First-principles data

When MoP<sub>4</sub>O<sub>12</sub> in C2/c, No. 15 is calculated with r2SCAN+U, the Mo 4d orbital occupancy per atom is 3.7, the occupied Mo 4d band center relative to the valence band maximum is -3.65 eV, the P 3p orbital occupancy per atom is 1.1, the occupied P 3p band center relative to the valence band maximum is -6.58 eV, the O 2p orbital occupancy per atom is 5.0 and the occupied O 2p band center relative to the valence band maximum is -3.88 eV. When Pb5SnBr12 in C2/m is calculated with r2SCAN+rVV10, the Br 4p orbital occupancy per atom is 5.4 and the occupied Br 4p band center relative to the valence band maximum is -2.12 eV. We ran DFT-r2SCAN on TaW<sub>3</sub>Mo<sub>4</sub> in Pmmm, No. 47 and found that its Ta 5d orbital occupancy per atom is 3.9, its occupied Ta 5d band center relative to the Fermi level is -2.58 eV, its W 5d orbital occupancy per atom is 4.8, its occupied W 5d band center relative to the Fermi level is -2.95 eV, its Mo 4d orbital occupancy per atom is 5.3 and its occupied Mo 4d band center relative to the Fermi level is -2.80 eV. When NaPbMnCl<sub>6</sub> in C2, No. 5 is calculated with r2SCAN+U+rVV10, the Pb 6s orbital occupancy per atom is 1.9, the occupied Pb 6s band center relative to the valence band maximum is -6.11 eV, the Pb 6p orbital occupancy per atom is 1.2, the Mn 3d orbital occupancy per atom is 5.0, the occupied Mn 3d band center relative to the valence band maximum is -3.85 eV and the Cl 3p orbital occupancy per atom is 5.5.